Computed values

| formula | symmetry | functional | net spin moment [μB/atom] |
|---|---|---|---|
| TlBa2TaO6 | Fm-3m | DFT-r2SCAN | 0.0 |